r2SCAN-D4//ωB97X-D3(BJ) gives the Sn(OH)$_{3}$ + OH dissociation channel of the isolated Sn(OH)$_{4}$ molecule (remark: not checked against measurements) a BDE at 0 K of 3.56 eV.
ωB97M-V//ωB97X-D3(BJ) gives the gas-phase dissociation Zr(CH2tBu)Cl3 → Zr(CH2tBu)Cl2 + Cl (remark: not checked against measurements) a BDE at 0 K of 5.10 eV.
ωB97M-V//ωB97X-D3(BJ) gives the dissociation of gaseous Mn(CO)4 into Mn(CO)3 and CO (remark: not checked against measurements; a ground state's spin is unsure) a BDE at 0 K of 1.04 eV.
PBE0-D3(BJ)//ωB97X-D3(BJ) gives Br atom loss from gaseous BH$_{2}$Br to form BH$_{2}$ (remark: not checked against measurements) a BDE at 0 K of 4.54 eV.
CCSD(T)//ωB97X-D3(BJ) predicts that the O$_{2}$ + SiH$_{3}$ dissociation channel of the isolated SiH$_{3}$OO molecule (parent molecule: silylperoxyl radical) (remark: not checked against measurements) has a BDE at 0 K of 2.10 eV.
CCSD(T)//ωB97X-D3(BJ) gives F atom loss from gaseous CF$_{3}$CF$_{2}$CH$_{3}$ to form CH$_{3}$CFCF$_{3}$ (parent molecule: 1,1,1,2,2-pentafluoropropane) (remark: not checked against measurements) a BDE at 0 K of 5.10 eV.
PBE0-D3(BJ)//ωB97X-D3(BJ) gives the SnF$_{4}$ + AsH$_{3}$ dissociation channel of the isolated SnF$_{4}$(AsH$_{3}$) molecule (remark: not checked against measurements) a BDE at 0 K of 0.48 eV.
ωB97M-V//ωB97X-D3(BJ) predicts that the gas-phase dissociation InCl(OH) → InCl + OH (remark: not checked against measurements) has a BDE at 0 K of 1.61 eV.